{"formula": "ScNbS4", "sg": "P2/m", "case": "sheet, 2 layers", "xc": "PBE+D3(BJ)", "mean nearest-neighbour (NN) spacing [Å]": 2.459, "vertical distance between the top and bottom atoms [Å]": 8.529, "average interlayer spacing [Å]": 5.606}
{"formula": "As3SbSe3Te3", "case": "sheet", "xc": "DFT-PBEsol", "mean nearest-neighbour (NN) spacing [Å]": 2.683, "vertical distance between the top and bottom atoms [Å]": 6.993, "length of lattice vector a [Å]": 3.929, "b-axis length [Å]": 6.844, "average distance from As to its 6 nearest neighbors [Å]": 2.825}
{"formula": "monoclinic SnHfS4", "sg": "C2/m", "case": "2D sheet, 2-layer-thick film", "xc": "PBE+D3(BJ)", "mean nearest-neighbour (NN) spacing [Å]": 2.549, "vertical distance between the top and bottom atoms [Å]": 8.788, "average interlayer spacing [Å]": 5.844}
{"formula": "hexagonal MoSeTe", "sg": "P63mc", "case": "2D sheet, 2-layer-thick film", "xc": "rev-vdW-DF2", "mean nearest-neighbour (NN) spacing [Å]": 2.610, "vertical distance between the top and bottom atoms [Å]": 10.26, "average interlayer spacing [Å]": 6.770}
{"formula": "rhombohedral GaInPSb (11-20) surface", "sg": "R3m", "case": "film 4.2 angstroms in thickness", "xc": "DFT-PBEsol", "mean nearest-neighbour (NN) spacing [Å]": 2.445, "film thickness t from the outermost nuclear positions [Å]": 3.205, "minimum interatomic distance [Å]": 2.294}
{"formula": "monoclinic GaInSb2 (010) surface", "sg": "Cm", "case": "film 11.6 angstroms in thickness", "xc": "DFT-PBE", "mean nearest-neighbour (NN) spacing [Å]": 2.918, "film thickness t from the outermost nuclear positions [Å]": 9.755, "minimum interatomic distance [Å]": 2.840}
{"formula": "rhombohedral In2PSb (11-20) surface", "sg": "R3m", "case": "film 6.7 angstroms in thickness", "xc": "DFT-PBE", "mean nearest-neighbour (NN) spacing [Å]": 2.646, "film thickness t from the outermost nuclear positions [Å]": 5.277, "minimum interatomic distance [Å]": 2.547}
{"formula": "MgZn2-type Os2Sc (10-10) surface", "case": "film 4.5 angstroms in thickness", "xc": "DFT-r2SCAN", "mean nearest-neighbour (NN) spacing [Å]": 2.595, "film thickness t from the outermost nuclear positions [Å]": 2.988, "minimum interatomic distance [Å]": 2.328}